First-principles data

crystal & space group & case & method & remark & highest-frequency Γ mode without LO–TO splitting [cm^-1] \\
\hline
AgCsPo & P4/nmm & - & PBEsol+D3(BJ)-ATM+SOC & without LO-TO splitting & 103 \\
Zn5S2Se3 & Imm2 & -1.2% uniaxial strain along [010] & DFT (r2SCAN) & without LO-TO splitting & 330 \\
CsPSSe2 & Immm & +1.6% uniaxial strain along [100], other dimensions held & PET-OMAD-S (machine-learned potential) & without LO-TO splitting & 505 \\
Pb$_{2}$SnSiO$_{8}$ & P2/m & - & MACE-MPA-0 (machine-learned potential) & without LO-TO splitting & 751 \\
Li5CuO4 & C2/m & -1% biaxial strain in the (100) plane & DFT-PBEsol & without LO-TO splitting & 645 \\
Co3In2B2 & Cmmm & - & DFT-PBEsol & without LO-TO splitting & 847 \\
RuLaBa$_{2}$O$_{6}$ & R$\bar{3}$ & - & DFT (r2SCAN) & not the ground state; without LO-TO splitting & 740 \\
TaNb3Sn2 & Amm2 & - & DFT-PBEsol & without LO-TO splitting & 216 \\